With r²SCAN + SOC, we obtain for negative charge carriers (e⁻) in CuAu-ordered AlCuS2 a thermoelectric power (TEP) at 300 K with doping of 1e+18 per cubic centimetre of -328 μV/K, a thermoelectric power (TEP) at 300 K with doping of 1e+19 per cubic centimetre of -152 μV/K, a thermoelectric power (TEP) at 300 K with doping of 1e+20 per cubic centimetre of -82 μV/K and a thermoelectric power (TEP) at 300 K with doping of 1e+21 per cubic centimetre of -39 μV/K.
Calculations on electrons in SnGeSi2 (I-42d) with HSE06 + SOC yield a thermoelectric power (TEP) at 300 K with doping of 1e+18 per cubic centimetre of -442 μV/K, a thermoelectric power (TEP) at 300 K with doping of 1e+19 per cubic centimetre of -255 μV/K, a thermoelectric power (TEP) at 300 K with doping of 1e+20 per cubic centimetre of -120 μV/K and a thermoelectric power (TEP) at 300 K with doping of 1e+21 per cubic centimetre of -50 μV/K.